Relaxed structures from a DFT study of the reaction Ge-O-H* + Zr(NMe2)4 → Ge-O-Zr(NMe2)3* + HNMe2 (next cycle's ligand exchange; following O-H* + GeCl4 → O-GeCl3* + HCl and then O-GeCl3* + H2O → O-GeCl2(OH)* + HCl and then O-GeCl2(OH)* + H2O → O-GeCl(OH)2* + HCl and then O-GeCl(OH)2* + H2O → O-Ge(OH)3* + HCl; the grafted Ge is bonded to one O of the surface) on α-cristobalite SiO2(101) with 4.9 single silanols per nm²

They can include metastable forms, forms that only their symmetry keeps from distorting, and reference structures, such as a clean host or a free molecule. Many lattices were held, and may come from another functional. Learned potentials proposed many of the starting structures, and made any amorphous part.

A slab (6 C, 1 Ge, 35 H, 3 N, 67 O, 32 Si and 1 Zr atoms), relaxed in r2SCAN+rVV10 with the first 40 atoms held:
145
Lattice="12.8567 0 0 -2.0524 12.6918 0 0 0 30" pbc="T T F"
H 7.08 2.814 6
H 3.353 5.987 6
H -0.375 9.16 6
H 8.755 12.333 6
H 1.73 0.184 6.474
H 10.859 3.357 6.474
H 7.132 6.53 6.474
H 3.405 9.703 6.474
O 5.86 1.102 7.332
O 2.133 4.275 7.332
O 11.262 7.448 7.332
O 7.535 10.621 7.332
Si 6.589 2.542 7.355
Si 2.862 5.715 7.355
Si -0.866 8.888 7.355
Si 8.264 12.061 7.355
Si 2.254 0.294 7.843
O 9.266 0.518 7.774
Si 11.383 3.467 7.843
O 5.539 3.691 7.774
Si 7.656 6.64 7.843
O 1.812 6.864 7.774
Si 3.929 9.813 7.843
O 10.942 10.037 7.774
O 0 2.816 7.898
O 9.129 5.989 7.898
O 5.402 9.162 7.898
O 1.675 12.335 7.898
Si 5.232 0.017 8.345
O 2.383 1.84 8.29
Si 1.505 3.19 8.345
O 11.512 5.013 8.29
Si 10.634 6.363 8.345
O 7.785 8.186 8.29
Si 6.907 9.536 8.345
O 4.058 11.358 8.29
O 7.806 2.577 8.414
O 4.078 5.75 8.414
O 0.351 8.923 8.414
O 9.48 12.096 8.414
Si 9.105 1.72 8.847
Si 5.383 4.897 8.848
Si 10.772 11.236 8.848
O 10.411 2.671 8.867
O 6.683 5.853 8.863
Si 1.65 8.064 8.854
O 2.952 9.022 8.866
O -0.774 12.186 8.87
O 1.548 3.788 9.847
O 10.693 7.031 9.809
O 6.943 10.204 9.813
O 5.215 0.598 9.857
O 8.889 1.149 10.341
O 1.47 7.463 10.344
O 10.501 10.643 10.323
O 5.232 4.333 10.353
O 9.363 5.263 11.181
O 5.51 8.512 11.185
Si 0.958 3.539 11.328
Si 10.066 6.72 11.255
Si 6.307 9.917 11.261
Si 4.653 0.42 11.362
O 0.213 2.106 11.364
O 1.787 11.723 11.502
O 8.985 7.859 11.626
O 3.689 1.66 11.728
O -0.089 4.727 11.66
O 5.28 11.098 11.661
Si 9.483 1.312 11.838
Si 11.083 10.764 11.825
O 10.949 0.66 11.934
Si 5.784 4.576 11.858
Si 1.989 7.663 11.866
O -0.3 10.111 11.852
O 7.254 3.944 12.067
O 3.471 7.05 12.063
O 5.906 6.143 12.231
O 2.101 9.227 12.245
O 9.613 2.865 12.268
Si 8.809 4.264 12.335
Si 5.002 7.477 12.329
O -1.613 12.308 12.276
O 5.894 0.468 12.403
Si 12.465 1 12.387
O 2.136 3.625 12.437
O 11.238 6.765 12.368
O 7.485 9.902 12.369
Si 1.161 10.534 12.407
Si 8.779 9.008 12.75
O 8.483 0.522 12.833
Si 3.491 2.833 12.835
O 4.755 3.836 12.849
Si -0.317 5.891 12.763
O 0.97 6.867 12.843
O 10.083 9.965 12.821
Si 5.133 12.266 12.768
O 9.03 4.986 13.783
O 5.158 8.198 13.785
O 12.545 1.578 13.899
O 1.07 10.897 13.962
H 9.934 4.945 14.133
O -0.71 5.229 14.201
H 6.051 8.202 14.161
O 8.408 8.317 14.178
O 4.912 11.576 14.243
O 3.297 2.258 14.335
H 8.726 7.417 14.32
H 4.771 10.617 14.259
H 0.156 1.001 14.531
H 7.417 2.83 14.49
H -0.24 4.433 14.473
H 3.974 1.642 14.717
H 9.637 1.604 14.874
H 2.062 1.183 15.064
O 1.697 0.32 15.356
Ge 1.031 11.924 15.383
O 4.533 0.18 15.452
C 7.239 2.582 15.546
H 6.149 2.582 15.702
H 6.585 10.586 15.831
N 7.815 1.302 15.91
C 9.257 1.29 15.857
H 9.643 0.286 16.059
H 7.644 3.405 16.156
H 5.847 9.048 16.333
H 0.915 9.904 16.425
Zr 4.313 12.672 16.44
H 9.689 1.973 16.606
C 6.078 10.077 16.657
O 0.865 10.816 16.732
N 4.883 10.786 17.071
H 6.803 9.992 17.482
H 3.965 9.083 17.923
N 5.762 0.886 18.183
C 4.247 10.115 18.187
H 1.96 12.396 18.292
H 7.347 2.242 18.406
H 3.336 10.635 18.492
C 4.517 0.517 18.824
H 3.817 1.368 18.866
C 6.409 1.969 18.892
H 5.768 2.865 18.939
H 4.911 10.058 19.064
H 4.677 0.176 19.86
H 6.638 1.686 19.932

A slab (6 C, 1 Ge, 35 H, 3 N, 67 O, 32 Si and 1 Zr atoms), relaxed in r2SCAN+rVV10 with the first 40 atoms held:
145
Lattice="12.8567 0 0 -2.0524 12.6918 0 0 0 30" pbc="T T F"
H 7.08 2.814 6
H 3.353 5.987 6
H -0.375 9.16 6
H 8.755 12.333 6
H 1.73 0.184 6.474
H 10.859 3.357 6.474
H 7.132 6.53 6.474
H 3.405 9.703 6.474
O 5.86 1.102 7.332
O 2.133 4.275 7.332
O 11.262 7.448 7.332
O 7.535 10.621 7.332
Si 6.589 2.542 7.355
Si 2.862 5.715 7.355
Si -0.866 8.888 7.355
Si 8.264 12.061 7.355
Si 2.254 0.294 7.843
O 9.266 0.518 7.774
Si 11.383 3.467 7.843
O 5.539 3.691 7.774
Si 7.656 6.64 7.843
O 1.812 6.864 7.774
Si 3.929 9.813 7.843
O 10.942 10.037 7.774
O 0 2.816 7.898
O 9.129 5.989 7.898
O 5.402 9.162 7.898
O 1.675 12.335 7.898
Si 5.232 0.017 8.345
O 2.383 1.84 8.29
Si 1.505 3.19 8.345
O 11.512 5.013 8.29
Si 10.634 6.363 8.345
O 7.785 8.186 8.29
Si 6.907 9.536 8.345
O 4.058 11.358 8.29
O 7.806 2.577 8.414
O 4.078 5.75 8.414
O 0.351 8.923 8.414
O 9.48 12.096 8.414
Si 9.106 1.72 8.845
Si 5.383 4.897 8.848
Si 10.771 11.236 8.847
O 10.411 2.672 8.867
O 6.682 5.854 8.863
Si 1.65 8.064 8.856
O 2.951 9.023 8.866
O -0.773 12.184 8.87
O 1.55 3.792 9.845
O 10.694 7.029 9.81
O 6.945 10.204 9.813
O 5.211 0.586 9.863
O 8.891 1.147 10.336
O 10.485 10.645 10.319
O 5.238 4.33 10.352
O 1.479 7.47 10.35
O 9.347 5.269 11.182
O 5.505 8.522 11.189
Si 0.958 3.539 11.325
Si 10.062 6.72 11.254
Si 6.309 9.924 11.262
Si 4.657 0.419 11.372
O 0.224 2.101 11.357
O 1.786 11.728 11.538
O 8.986 7.865 11.621
O 3.699 1.668 11.729
O -0.095 4.721 11.659
O 5.289 11.108 11.664
Si 9.495 1.316 11.828
O -0.304 10.103 11.814
Si 11.081 10.762 11.815
O 10.959 0.66 11.918
Si 5.787 4.577 11.858
Si 1.99 7.666 11.877
O 7.251 3.936 12.081
O 3.474 7.062 12.085
O 9.626 2.871 12.249
O 5.913 6.147 12.217
Si 8.808 4.26 12.336
Si 5.009 7.481 12.332
O 2.089 9.227 12.272
O -1.605 12.304 12.272
O 5.901 0.47 12.41
Si 12.473 0.997 12.38
O 2.134 3.629 12.436
O 11.233 6.76 12.368
O 7.487 9.905 12.371
Si 1.138 10.53 12.415
Si 8.782 9.011 12.747
O 8.501 0.528 12.826
Si 3.493 2.842 12.831
O 4.749 3.854 12.849
Si -0.32 5.886 12.761
O 0.968 6.859 12.843
O 10.087 9.966 12.821
Si 5.147 12.281 12.769
O 9.034 4.97 13.788
O 5.199 8.192 13.792
O 12.544 1.577 13.89
O 0.968 10.879 13.968
H 9.938 4.927 14.137
O -0.713 5.226 14.2
H 6.098 8.16 14.151
O 8.412 8.317 14.174
O 4.953 11.58 14.246
O 3.307 2.265 14.332
H 8.748 7.424 14.323
H 4.939 10.611 14.272
H 0.165 1.01 14.525
H -0.24 4.433 14.476
H 3.982 1.623 14.677
H 9.35 2.013 14.899
H 2.067 1.209 15.066
H 7.27 3.372 15.096
O 4.523 0.151 15.37
O 1.69 0.354 15.367
Ge 0.999 11.926 15.375
H 9.376 0.391 15.595
C 9.005 1.409 15.752
N 7.564 1.424 15.87
C 7.042 2.772 15.99
H 5.951 2.763 16.104
H 6.909 10.901 16.113
H 6.238 9.261 16.18
H 0.739 9.938 16.447
Zr 4.252 12.586 16.405
H 9.492 1.812 16.655
C 6.312 10.217 16.726
O 0.871 10.845 16.747
H 7.458 3.301 16.863
N 5.008 10.772 17.016
H 4.025 8.904 17.207
H 4.131 1.884 17.328
H 6.882 10.013 17.645
C 4.179 9.843 17.762
H 3.196 10.28 17.968
N 5.491 0.523 18.194
C 4.451 1.525 18.311
H 4.637 9.58 18.729
H 3.56 1.121 18.819
H 4.788 2.399 18.891
H 4.638 12.005 19.426
C 5.882 0.044 19.505
H 2.986 12.259 20.032
H 6.237 0.869 20.143

A slab (6 C, 1 Ge, 35 H, 3 N, 67 O, 32 Si and 1 Zr atoms), relaxed in r2SCAN+rVV10 with the first 40 atoms held:
145
Lattice="12.8567 0 0 -2.0524 12.6918 0 0 0 30" pbc="T T F"
H 7.08 2.814 6
H 3.353 5.987 6
H -0.375 9.16 6
H 8.755 12.333 6
H 1.73 0.184 6.474
H 10.859 3.357 6.474
H 7.132 6.53 6.474
H 3.405 9.703 6.474
O 5.86 1.102 7.332
O 2.133 4.275 7.332
O 11.262 7.448 7.332
O 7.535 10.621 7.332
Si 6.589 2.542 7.355
Si 2.862 5.715 7.355
Si -0.866 8.888 7.355
Si 8.264 12.061 7.355
Si 2.254 0.294 7.843
O 9.266 0.518 7.774
Si 11.383 3.467 7.843
O 5.539 3.691 7.774
Si 7.656 6.64 7.843
O 1.812 6.864 7.774
Si 3.929 9.813 7.843
O 10.942 10.037 7.774
O 0 2.816 7.898
O 9.129 5.989 7.898
O 5.402 9.162 7.898
O 1.675 12.335 7.898
Si 5.232 0.017 8.345
O 2.383 1.84 8.29
Si 1.505 3.19 8.345
O 11.512 5.013 8.29
Si 10.634 6.363 8.345
O 7.785 8.186 8.29
Si 6.907 9.536 8.345
O 4.058 11.358 8.29
O 7.806 2.577 8.414
O 4.078 5.75 8.414
O 0.351 8.923 8.414
O 9.48 12.096 8.414
Si 9.105 1.72 8.846
Si 5.384 4.897 8.848
Si 10.771 11.236 8.846
O 10.411 2.672 8.868
O 6.682 5.855 8.863
Si 1.651 8.065 8.858
O 2.952 9.025 8.866
O -0.773 12.184 8.871
O 1.554 3.801 9.841
O 10.686 7.025 9.813
O 6.967 10.209 9.807
O 5.192 0.567 9.87
O 8.883 1.149 10.339
O 10.482 10.647 10.318
O 5.247 4.332 10.353
O 1.489 7.48 10.357
O 9.336 5.288 11.213
O 5.501 8.546 11.179
Si 6.317 9.939 11.248
O 0.226 2.114 11.348
Si 0.956 3.554 11.319
Si 10.06 6.734 11.264
Si 4.659 0.433 11.391
O -0.1 4.735 11.647
O 8.993 7.887 11.632
O 5.304 11.141 11.616
O 1.79 11.753 11.633
O 3.715 1.697 11.732
Si 9.502 1.325 11.824
O -0.301 10.114 11.799
Si 11.086 10.776 11.809
O 10.965 0.667 11.896
Si 5.791 4.596 11.858
Si 1.993 7.678 11.888
O 7.247 3.943 12.102
O 3.483 7.085 12.101
O 9.628 2.878 12.244
O 5.925 6.17 12.199
Si 5.021 7.502 12.326
O 2.083 9.237 12.293
O -1.596 12.32 12.255
O 5.933 0.508 12.393
Si 12.476 1.008 12.368
O 2.128 3.647 12.434
Si 8.805 4.264 12.357
O 11.236 6.775 12.374
O 7.483 9.925 12.369
Si 1.12 10.528 12.459
Si 8.784 9.041 12.749
Si 5.164 12.296 12.734
O 8.52 0.537 12.841
Si 3.493 2.873 12.83
Si -0.32 5.893 12.76
O 0.974 6.857 12.844
O 10.089 9.993 12.823
O 4.739 3.898 12.85
O 9.034 4.937 13.823
O 5.24 8.218 13.782
O 12.529 1.581 13.88
O 0.879 10.822 14.015
H 6.144 8.165 14.129
H 9.947 4.916 14.152
O -0.717 5.218 14.191
O 8.394 8.366 14.181
H 4.996 10.577 14.193
O 4.957 11.547 14.189
O 3.323 2.294 14.332
H 8.812 7.526 14.404
H 0.182 1.027 14.504
H -0.243 4.424 14.46
H 3.991 1.618 14.631
H 2.084 1.234 14.993
H 9.189 1.983 15.078
O 4.546 0.14 15.195
H 7.055 3.149 15.199
O 1.69 0.385 15.293
Ge 0.992 11.942 15.354
H 9.371 0.39 15.812
C 8.917 1.375 15.953
N 7.48 1.275 16.093
C 6.852 2.587 16.124
H 6.584 9.517 16.093
H 5.764 2.503 16.225
Zr 4.169 12.373 16.312
H 4.3 8.536 16.403
H 6.864 11.177 16.638
H 9.38 1.842 16.837
O 1.013 11.016 16.828
C 6.294 10.265 16.85
N 4.869 10.526 16.854
H 7.213 3.193 16.969
C 4.093 9.333 17.134
H 3.021 9.549 17.1
H 3.926 1.583 17.305
H 1.658 11.502 17.415
H 6.639 9.889 17.826
H 4.325 8.931 18.133
N 3.014 12.666 18.07
C 4.217 1.142 18.264
H 3.29 0.882 18.799
H 4.721 1.925 18.852
H 3.931 11.168 19.229
C 3.306 12.052 19.359
H 2.381 11.75 19.878
H 5.888 0.055 20.03

A slab (6 C, 1 Ge, 35 H, 3 N, 67 O, 32 Si and 1 Zr atoms), relaxed in r2SCAN+rVV10 with the first 40 atoms held:
145
Lattice="12.8567 0 0 -2.0524 12.6918 0 0 0 30" pbc="T T F"
H 7.08 2.814 6
H 3.353 5.987 6
H -0.375 9.16 6
H 8.755 12.333 6
H 1.73 0.184 6.474
H 10.859 3.357 6.474
H 7.132 6.53 6.474
H 3.405 9.703 6.474
O 5.86 1.102 7.332
O 2.133 4.275 7.332
O 11.262 7.448 7.332
O 7.535 10.621 7.332
Si 6.589 2.542 7.355
Si 2.862 5.715 7.355
Si -0.866 8.888 7.355
Si 8.264 12.061 7.355
Si 2.254 0.294 7.843
O 9.266 0.518 7.774
Si 11.383 3.467 7.843
O 5.539 3.691 7.774
Si 7.656 6.64 7.843
O 1.812 6.864 7.774
Si 3.929 9.813 7.843
O 10.942 10.037 7.774
O 0 2.816 7.898
O 9.129 5.989 7.898
O 5.402 9.162 7.898
O 1.675 12.335 7.898
Si 5.232 0.017 8.345
O 2.383 1.84 8.29
Si 1.505 3.19 8.345
O 11.512 5.013 8.29
Si 10.634 6.363 8.345
O 7.785 8.186 8.29
Si 6.907 9.536 8.345
O 4.058 11.358 8.29
O 7.806 2.577 8.414
O 4.078 5.75 8.414
O 0.351 8.923 8.414
O 9.48 12.096 8.414
Si 5.383 4.897 8.846
Si 10.775 11.236 8.85
Si 9.105 1.719 8.851
O 10.411 2.672 8.867
O 6.682 5.854 8.863
Si 1.651 8.065 8.85
O 2.951 9.024 8.866
O -0.774 12.189 8.87
O 5.207 0.618 9.848
O 1.537 3.793 9.844
O 10.684 7.021 9.815
O 6.933 10.202 9.816
O 8.893 1.15 10.348
O 5.231 4.324 10.346
O 1.475 7.458 10.336
O 10.53 10.643 10.33
O 9.311 5.286 11.203
O 5.475 8.539 11.2
Si 4.625 0.443 11.344
Si 0.92 3.558 11.315
Si 10.038 6.732 11.258
Si 6.286 9.936 11.265
O 0.166 2.13 11.356
O 1.764 11.741 11.465
O -0.123 4.752 11.634
O 8.974 7.892 11.61
O 3.656 1.682 11.712
O 5.275 11.131 11.66
Si 11.08 10.785 11.845
Si 9.462 1.327 11.855
Si 5.766 4.58 11.854
Si 1.982 7.672 11.86
O -0.305 10.137 11.944
O 10.925 0.67 11.981
O 7.223 3.934 12.095
O 3.457 7.052 12.089
O 5.899 6.152 12.199
O 2.101 9.239 12.22
O 9.598 2.884 12.265
Si 4.991 7.481 12.333
O -1.626 12.335 12.275
O 5.862 0.499 12.388
Si 12.449 1.022 12.394
O 2.09 3.644 12.431
Si 8.777 4.27 12.354
O 11.202 6.772 12.381
O 7.459 9.916 12.378
Si 1.185 10.559 12.416
Si 8.761 9.029 12.746
Si 3.452 2.86 12.814
O 4.711 3.868 12.836
Si -0.34 5.906 12.75
O 0.943 6.886 12.821
O 10.055 9.997 12.825
Si 5.096 12.293 12.77
O 8.447 0.554 12.851
O 8.994 4.976 13.809
O 5.171 8.166 13.803
O 12.579 1.612 13.9
O 1.229 10.953 13.962
H 9.895 4.932 14.163
O -0.7 5.233 14.192
H 6.074 8.176 14.153
O 8.396 8.322 14.168
O 4.795 11.655 14.245
O 3.261 2.29 14.317
H 8.733 7.429 14.31
H 4.827 10.696 14.345
H -0.217 4.44 14.45
H 0.144 1.017 14.542
H 3.989 1.738 14.694
H 2.111 1.138 15.014
H 3.329 12.524 15.091
H 2.765 6.871 15.238
H 2.114 8.514 15.183
O 1.777 0.292 15.385
O 4.586 0.293 15.426
Ge 1.114 11.91 15.43
H 1.022 7.151 15.466
C 2.023 7.543 15.695
H 6.076 9.996 16.071
H 5.309 8.466 16.57
O 1.113 10.829 16.754
C 5.565 9.476 16.899
H 5.056 12.15 16.918
N 2.229 7.684 17.127
N 4.375 10.177 17.325
H 2.825 5.693 17.487
H 1.087 5.987 17.664
H 6.301 9.398 17.714
Zr 2.444 9.621 17.701
C 4.65 11.544 17.74
C 2.083 6.43 17.829
H 3.73 12.042 18.082
H 5.37 11.579 18.573
H 2.221 6.576 18.903
H 0.191 9.18 19.227
N 2.178 9.688 19.722
C 0.807 9.414 20.109
H 4.04 10.23 20.504
H 0.337 10.273 20.611
H 0.737 8.548 20.785
C 3.024 10.017 20.844
H 2.654 10.9 21.389
H 3.076 9.188 21.567
